DFT results

| compound | space group | system | method | result |
|---|---|---|---|---|
| Cs4BiSb3(100) | P-1 | - | r2SCAN | ionization potential 2.23 eV |
| Pd6TeO8 | Fm-3m | - | r2SCAN+rVV10 | crystal density 6.76 g/cc; ΔE vs. competing phases 97 meV per atom; cohesive energy 4.08 eV/atom |
| Cs2GeCl3F | Pnma | (010) surface | r2SCAN | surface energy σ 0.10 J m⁻² |
| BeB2ON2 | Cmc21 | - | evGW0 | theoretical band-gap energy 8.88 eV |
| Al2WSiON4 | P63mc | - | r2SCAN+rVV10 | crystal density 6.12 g/cc; ΔE vs. competing phases 60 meV per atom; cohesive energy 6.34 eV/atom |
| K4MgBi2 | R-3m | (0001) surface | r2SCAN | ionization potential 3.05 eV |
| Li2Ag3ReO6 | C2/m | - | HSE06 | theoretical band-gap energy 1.49 eV |
| chalcopyrite magnesium silicon arsenide | - | - | r2SCAN | incompressibility 66 GPa |
| Li2MgSe2 | R3m | - | r2SCAN+rVV10 | volume 20.1 Å³/atom |
| GeB2O5 | C2 | temperature: 300 | Boltzmann equation in the hybrid HSE06 | average lattice thermal conductivity at 300 K from the Boltzmann transport equation (HSE06) 29.01 W/(m K); lowest principal lattice thermal conductivity κ_lat at T = 300 K with the HSE06 hybrid functional 19.9 W/(m K); κL,max/κL,min at 300 K (HSE06, BTE) 1.76; mode-averaged relative phonon linewidth ⟨Γ/ω⟩ (HSE06 + BTE, 300 K) 0.60 %; fractional contribution of the wave-like channel to κph at T = 300 K (BTE, HSE06 force constants) 0.72 % |
| K3Na4Mn12Ga4As12Te4 | P-3m1 | - | r2SCAN | crystal density 4.34 g/cc; ΔE vs. competing phases 89 meV per atom; cohesive energy 3.15 eV/atom; DOS at EF 0.12 per eV per atom |
| Ti4Zn2N | Fd-3m | - | r2SCAN, from the Fermi surface | mean free-carrier plasma frequency ωpl 1.56 eV |